First-principles data

Compound; Space group; System; Method; Remark; Result; lab value
Al5 Ge4 Rh2 Sn1 Y6; Amm2; -; hybrid DFT (HSE06); -; D(E) averaged from about 0.4 eV below to about 0.4 eV above E_F 0.290 states/eV per atom; -
ZnNi5; R32; -; MS-B86bl; -; net spin moment 0.43 Bohr magnetons per atom; -
HfFe2Al; P4/mmm; P4/mmm order with 67% unlike pairs; TM; -; net spin moment 0.18 Bohr magnetons per atom; -
MgV5O12; C2; -1% uniaxial strain along [100]; DFT (r2SCAN); -; "highest spin magnetic moment among all atomic sites 1.729 μ_B; total energy per atom referenced to zero strain 0.390 meV/atom; uniaxial stress σ (positive in tension) -0.925 GPa"; -
wurtzite gallium(III) arsenide; P63mc; -; MN15; -; calculated energy gap 2.69 eV; GaAs (F-43m): band gap 1.42 eV (298 K, direct)
hafnium orthosilicate; Cmmm; +2.4% biaxial strain in the (010) plane; DD-RSH-CAM; -; calculated energy gap 4.66 eV; unstrained HfSiO4 (amorphous): band gap 6.0 eV
Ga1 P1 Pd2 Sr1; I4mm; -; SevenNet-l3i5 (machine-learned potential); without LO-TO splitting; maximum zone-center phonon frequency (no LO-TO splitting) 255 cm-1; -
As3 Cu1 Ge2; Cc; at 2 GPa; DFT (PBEsol); -; calculated energy gap 0.00 eV; -
1T-hafnium(IV) selenide; P-3m1; -; WC; doubtful: it includes the strain energy of another functional's geometry; total-energy difference E − E_Pnma -179.1 meV/atom; -
Mg8TiSi3O16; Pm; -; mTASK; -; calculated energy gap 5.90 eV; -
Co2 Ir2 Ru3; R-3m; -; MACE-MPA-0 (machine-learned potential); -; "VRH shear modulus G 162.9 GPa; E_VRH 410.4 GPa; stiffness matrix element C11 582.3 GPa; stiffness matrix element C12 203.9 GPa; stiffness matrix element C13 137.4 GPa; stiffness matrix element C33 467.7 GPa"; -
Mo1 S3 Se1 W1; -; free-standing 2D crystal, +1% uniaxial strain in its plane, at right angles to a shortest lattice vector; hybrid DFT (HSE06); -; "unit cell dimension a 3.179 Å; cell length b 5.571 Å; mean distance to the closest neighbouring atom 2.414 Å; z_max − z_min of the atomic positions 3.247 Å; smallest first-neighbour distance of tungsten 2.395 Å; first-shell W bond distance (max.) 2.523 Å"; -
Al4 Co2 Fe1; I4mm; -; DFT (PBEsol); -; "D(E) averaged from about 0.2 eV below to about 0.2 eV above E_F 0.514 states/eV per atom; spin polarization P close to the Fermi level -13.42 %; VRH shear modulus G 46.65 GPa; E_VRH 124.5 GPa; highest spin magnetic moment among all atomic sites 1.996 μ_B; polycrystalline Poisson's ratio ν (Hill average) 0.335"; -
C18H4Cl4N4S4; P-1; -; SCAN0; -; calculated E_g (direct) 2.885 eV; -
YAlCO; R-3m; -; DFT (r2SCAN); -; "stiffness matrix element C33 290.1 GPa; stiffness matrix element C44 119.0 GPa; polycrystalline Poisson's ratio ν (Hill average) 0.219; speed of sound (longitudinal, polycrystalline) 8.402 km/s; transverse sound velocity v_t of the polycrystalline aggregate 5.043 km/s; elastic Debye temperature θ_D 700.1 K"; -
Ni2 Pt1 Ti1; P4/mmm; -3% biaxial strain in the (001) plane; EAM (force field); -; "total energy per atom referenced to zero strain 8.153 meV/atom; ⟨σ_∥⟩ (tension positive) -3.551 GPa"; -